First-principles data

Q: What does HISS give for a Ta dopant on a Hf site in polar orthorhombic hafnia (space group Pca2_1, No. 29) (spin magnetic moments of 0 and 1 μB in charge states -3 and -4, respectively) (remark: such values missed their lab check)?
A: The Franck-Condon photoionization energy for electron release from charge -4 is 2.03 eV and the vertical emission energy for radiative capture of a hole by the defect in charge state -4 is 4.94 eV.

Q: What does HISS give for a Zr dopant on a Si site in alpha-quartz silica (spin magnetic moments of 0 and 1 μB in charge states 0 and -1, respectively) (remark: the same atoms are lower as another defect; such values missed their lab check)?
A: The Franck-Condon photoionization energy for electron release from charge -1 is 2.43 eV and the vertical emission energy for radiative capture of a hole by the defect in charge state -1 is 6.55 eV.

Q: What does HSE06 give for interstitial C in β-silicon nitride (spin-polarized, total moment 1 μB at charge state +1 and 2 μB at charge state 0, not the lowest-energy structure but a metastable one at charge state 0) (remark: such energies were too low in their lab check)?
A: The Franck-Condon photoionization energy for electron release from charge 0 is 4.19 eV and the vertical emission energy for radiative capture of a hole by the defect in charge state 0 is 1.58 eV.

Task: estimate the DD-r²SCAN result for an Au dopant on a Ga site in IGZO (InGaZnO4) (space group P2/m, No. 10) (cation-ordered structure, total magnetic moment 0 μB for q = 0 and 1 μB for q = -1) (remark: such values missed their lab check).
Answer: Franck-Condon photoionization energy for electron release from charge -1 2.35 eV and vertical emission energy for radiative capture of a hole by the defect in charge state -1 1.73 eV